Simulation summary

With revPBE, we obtain for nickel (Ni) in Im$\bar{3}$m (remark: doubtful: it includes the strain energy of another functional's geometry) an energy relative to fcc of 99.71 meV per atom. Calculations on platinum (Pt) in Im$\bar{3}$m with DFT (LDA) (remark: doubtful: it includes the strain energy of another functional's geometry) yield an energy relative to fcc of 121.5 meV per atom.